Simulation summary

Q: What does DFT-HSE06 give for interstitial F next to interstitial O in diamond cubic Si [Fd-3m] (charge 0, spin 1/2, about Cs symmetry, nucleus: Si with 4 Si at 2.31 to 2.36 Å, 2.31 Å from the atom with the most spin, mean of 2 alike) (remark: this charge is never the stable one)?
A: The N↑ − N↓ in the atom's Voronoi cell is 0.025 electrons, the local s-channel spin population (PAW-sphere projection) is 0.004 electrons, the integrated p spin density inside the atomic PAW sphere is -0.003 electrons and the d-orbital spin population in the atom's PAW sphere is 0.004 electrons.